Computed values

crystal & symmetry & method & remark & result & experiment \\
\hline
tetragonal SrPtSn3(112) surface & I4mm & DFT-r2SCAN & - & surface energy σ 0.61 J/m2 & - \\
monoclinic Y4Te3Se2S2 & C2/m & r2SCAN+rVV10 & - & K_0 53 GPa & - \\
wolframite-type magnesium tungstate & P2/c & derived from AMSET without the carriers' screening of phonons (r2SCAN's bands fitted to HSE06's, with spin-orbit coupling), and from the phonons' Boltzmann equation (r2SCAN) & - & maximum n-type thermoelectric figure of merit at 900 K (κ_L scaled from 300 K) 0.057 & - \\
YZrGa3 & Cmcm & DFT-r2SCAN & - & formation enthalpy -0.73 eV/atom & - \\
tetragonal Cs3OsO4 & I4/mmm & DFT-r2SCAN & the magnetic order is undecided & total magnetic moment per atom 0.00 μ_B/atom & - \\
SrGa2 & P6/mmm & phonons alone in PBEsol, at 300 K & - & electron MFP at 300 K 6.8 nm & - \\
hexagonal Zr6RhBi2(11-20) surface & P-62m & DFT-r2SCAN & - & surface energy σ 1.41 J/m2 & - \\
cubic silver sulfate (Ag2SO4) & Fd-3m & DFT-r2SCAN & - & formation enthalpy -0.94 eV/atom & Ag2SO4 (orthorhombic, Fddd): formation enthalpy = -715 kJ/mol (298 K) \\